Calculated properties

Task: estimate the hybrid DFT (HSE06) result for Ta substituting for Ni (Ta<sub>Ni</sub>) in trigonal Ni<sub>2</sub>In<sub>3</sub> (P-3m1) (on 1 of 12 sublattice sites) (remark: doubtful).
Answer: substitution energy 2.50 eV

Q: What does DFT (PBEsol) give for a (10-10)-oriented trigonal FrRb<sub>2</sub>Br<sub>3</sub> surface (P-3m1) (8.6-Å-thick slab)?
A: The electron affinity is 1.91 eV.

Q: What does v2-sregTM give for a (100)-oriented tetragonal CaMnFeSi<sub>2</sub> surface (I-4m2) (7.7-Å-thick slab)?
A: The density of states within about 0.2 eV of the Fermi level is 0.574 states/eV per atom and the largest spin moment on one atom is 3.200 μB.

Task: estimate the r2SCAN+rVV10 result for the neutral Sc self-interstitial (Sc<sub>i</sub>) in cubic Ba<sub>2</sub>ScIrO<sub>6</sub> (Fm-3m) (supercell of 30 atoms).
Answer: density of states within about 0.4 eV of the Fermi level 0.181 states/eV per atom, spin polarisation near the Fermi level -68.88 %, net spin moment of the cell 2.999 μB and largest spin moment on one atom 0.834 μB